crystal  symmetry  system  theory  remark  result
Ga2Ni9Ge  P4/mmm, no. 123  -  r2SCAN with spin–orbit coupling  -  magnetic anisotropy constant K -0.011 MJ/m³; E_MAE -0.0011 meV per magnetic atom
GaZn2V2  Cmcm, no. 63  -  r2SCAN with spin–orbit coupling  -  E_MAE 0.017 meV per magnetic atom
InBiS2  R-3m, no. 166  -  r2SCAN+rVV10  -  main component Vzz of the EFG tensor at Bi 0.64 ×10²¹ V/m²; absolute value of eQV_zz/h at the bismuth nucleus 6.57 MHz; frequency of the uppermost Bi NQR line 1.10 MHz
VCrMg14O16  P4/mmm, no. 123  -  r²SCAN  -  smallest spin wave velocity 1.2 km/s
WRhIr  P21/m  -  r²SCAN  -  asymmetry parameter η of the W EFG tensor 0.22; main component Vzz of the EFG tensor at Ir 6.14 ×10²¹ V/m²; asymmetry parameter η of the Ir EFG tensor 0.80
a-Nb0.6La0.4O2.1 on gallium nitride  -  -  r2SCAN with hybrid band edges  a learned potential made the glass; this method missed its lab check  valence band offset of GaN with respect to Nb0.6La0.4O2.1 0.94 eV
GaGdO3  R-3c, no. 167  -  r2SCAN with spin–orbit coupling  -  magnetic anisotropy constant K 0.13 MJ/m³; E_MAE 0.045 meV per magnetic atom
ordered InSb0.75As0.25  P-43m, no. 215  In 3d5/2 core level  HSE06  -  electron binding energy with the Fermi level taken as zero 441.57 eV